Simulation summary

Calculations on BaSrZrSnO6 (F-43m) with DFT-PBEsol (remark: doubtful: it includes the strain energy of another functional's geometry) yield an excess enthalpy over a mechanical mixture of Fm-3m Ba2ZrSnO6 and Fm-3m Sr2ZrSnO6 of 2.622 meV atom⁻¹.